compound, case, method, remark, result
*SiH₃Br → *SiH₃ + *Br over Mo(111), -, rev-vdW-DF2, this method missed its lab check; it probably has a faster way to split; no saddle was found on the path, ΔE_max of the proposed path vs. adsorbed reactant 0.00 eV; peak energy of the proposed reaction pathway with respect to the gaseous reactant -2.07 eV
reaction Ru(Me-amd)* → Ru* + Me-amd* on Ru(10-15), "Me-amd: N,N'-dimethylacetamidinate", RPBE//rev-vdW-DF2, no saddle was found on the path, ΔE_max of the proposed path vs. adsorbed reactant 0.13 eV
the reaction Al(N(CH3)2)Br* → AlBr* + N(CH3)2* on Al/Sc-terminated Al3Sc(111), -, RPBE//rev-vdW-DF2, no saddle was found on the path, ΔE_max of the proposed path vs. adsorbed reactant 0.55 eV
splitting of chemisorbed Al(CH₃)₃Cl into adsorbed Al(CH₃)₃ and a chlorine adatom on Al-terminated θ-CuAl₂(001), -, rev-vdW-DF2, "this method missed its lab check; no saddle, as the path falls straight to the products", ΔE_max of the proposed path vs. adsorbed reactant 0.19 eV